Compound; Space group; Method; V/N [Å3/atom]
Li₂LuAsS; P3m1; DFT-r2SCAN; 18.8